Calculated properties

| Formula | System | Theory | Remark | ¹¹⁵In NMR quadrupolar coupling parameter C_Q [MHz] | Asymmetry ηQ of the quadrupole coupling tensor |
|---|---|---|---|---|---|
| amorphous In-Zn-O with In:Zn = 5:1 | In atom (bonded to 6 O; 2.61 Å from the defect) (the lower in coupling of 2 such) at interstitial H (charge -1; as a hydroxyl; nearest metals Zn at 2.5 Å, In at 2.6 Å, In at 2.6 Å, In at 2.7 Å and In at 3.1 Å) | r2SCAN | such values missed their lab check, which had only other elements; a learned potential made the glass; it may ionize in a larger cell; metals trap two of the electrons, and in HSE06 such forms are almost never as stable as charge +1; includes a lasting rearrangement of the glass | -313 | 0.31 |
| amorphous In-Ga-O with In:Ga = 2:1 | In atom (bonded to 6 O; 3.63 Å from the defect) at interstitial H (charge -1; as H on metal; nearest metals In at 1.9 Å, In at 1.9 Å, Ga at 2.6 Å, In at 3.2 Å and Ga at 3.3 Å) | r2SCAN | such values missed their lab check, which had only other elements; a learned potential made the glass; usually not the lowest form at this charge; includes a lasting rearrangement of the glass | 91 | 0.56 |